Calculated properties

With PBE, we obtain for a 2D sheet of indium monoselenide (+2.4% in-plane biaxial strain) an ionization potential of 5.8 eV.
With PBE, we obtain for a 2D sheet of GaInSSe (remark: doubtful) an ionization potential of 6.0 eV.
With PBEsol, we obtain for a sheet of GeSb2SeTe3 (+3.6% uniaxial strain in its plane, at right angles to a shortest lattice vector, other dimensions held) (remark: doubtful) an ionization potential of 5.8 eV.
With HSE06, we obtain for a 2D sheet of BiBr6V (uniaxially strained by +3% along a shortest lattice vector) an ionization potential of 7.4 eV.
With HSE06, we obtain for a 2D sheet of HfS3SeSn (uniaxially strained by +2% along a shortest lattice vector) an ionization potential of 6.9 eV.
With PBEsol, we obtain for a 2D sheet of ordered ZrSe1.5S0.5 an ionization potential of 5.7 eV.
Calculations on a 2D sheet of zirconium disulfide (-0.75% in-plane biaxial strain) with r²SCAN yield an ionization potential of 6.8 eV.
With HSE06@PBE, we obtain for a sheet of SnPtSe4 (+1% biaxial strain in its plane) an ionization potential of 6.0 eV.
Calculations on a 2D sheet of bismuth(III) selenide with PBE yield an ionization potential of 6.0 eV.
Calculations on a 2D sheet of gallium telluride with HSEsol yield an ionization potential of 5.8 eV.
Calculations on a 2D sheet of vanadium(III) oxybromide (+1.5% in-plane biaxial strain) with r²SCAN+rVV10 yield an ionization potential of 5.6 eV.
Calculations on a 2D sheet of CdO4Pb3 (+0.8% in-plane biaxial strain) with HSE06@PBE yield an ionization potential of 5.1 eV.
Calculations on a 2D sheet of hafnium disulfide with PBE yield an ionization potential of 6.4 eV.
Calculations on a 2D sheet of tungsten ditelluride (+3% in-plane biaxial strain) with WC yield an ionization potential of 4.9 eV.
With SCAN, we obtain for a 2D sheet of Hf2S5SeSn an ionization potential of 6.6 eV.
Calculations on a 2D sheet of MoO6TeZn with PBEsol yield an ionization potential of 7.9 eV.
With rSCAN, we obtain for a 2D sheet of Pt3S2Se3Te (+2% in-plane biaxial strain) an ionization potential of 5.9 eV.
With PBEsol, we obtain for a 2D sheet of molybdenum disulphide (+0.8% in-plane uniaxial strain perpendicular to the shortest lattice vector) an ionization potential of 6.0 eV.
With HSE06, we obtain for a 2D sheet of tin diselenide an ionization potential of 6.5 eV.
With PBEsol, we obtain for a sheet of GeO2 an ionization potential of 8.5 eV.
Calculations on a 2D sheet of bismuth oxide iodide with PBE yield an ionization potential of 6.2 eV.
With RPBE+D3, we obtain for a 2D sheet of BiSbSeTe2 (uniaxial strain of +3.2% in the sheet plane, transverse to the shortest primitive vector, no Poisson relaxation) (remark: doubtful) an ionization potential of 5.2 eV.
Calculations on a 2D sheet of SSeW with PBEsol (remark: doubtful) yield an ionization potential of 5.8 eV.
Calculations on a 2D sheet of Cl2CrGaS2 with RPBE (remark: doubtful) yield an ionization potential of 6.4 eV.